WC predicts that Al3SiCP2N in P1, No. 1 (remark: doubtful: it includes the strain energy of another functional's geometry) has a ΔHf of -0.43 eV atom⁻¹.

DFT (PBEsol) predicts that Co8Ag in I4/mmm, No. 139 has a ΔHf of 0.15 eV atom⁻¹.

PET-MAD-S 1.6 (machine-learned potential) gives La2NSeF in C2/m, No. 12 a ΔHf of -2.74 eV atom⁻¹.

DFT (PBEsol) gives MnAu2 in C2/m, No. 12 a ΔHf of -0.01 eV atom⁻¹.

DFT-LDA predicts that Hf2Mn4Al3 in P-3m1, No. 164 (remark: doubtful: it includes the strain energy of another functional's geometry) has a ΔHf of -0.24 eV atom⁻¹.

MACE-MPA-0 (machine-learned potential) gives PtGe3S4 in Pmmm, No. 47 a ΔHf of -0.11 eV atom⁻¹.

HSE06 hybrid DFT predicts that Gd2Ni8SiGe in Immm, No. 71 (remark: doubtful: it includes the strain energy of another functional's geometry) has a ΔHf of -0.50 eV atom⁻¹.

DFT (PBEsol) predicts that CsBaI3 in Cmcm, No. 63 has a ΔHf of -1.88 eV atom⁻¹.

r²SCAN+D3(BJ) predicts that C2H6Zn in P2_1/c, No. 14 has a ΔHf of -0.08 eV atom⁻¹.

HSE06 hybrid DFT gives RbKCu4Cl4I2 in Pm, No. 6 a ΔHf of -1.06 eV atom⁻¹.

DFT (PBEsol) predicts that Ba6W3O14 in P3, No. 143 (remark: doubtful: it relaxed to a cell whose proportions differ from the given one's by over 8%) has a ΔHf of -2.59 eV atom⁻¹.

PET-OMat-S (machine-learned potential) predicts that MgLaCu2Sb2 in P-3m1, No. 164 has a ΔHf of -0.49 eV atom⁻¹.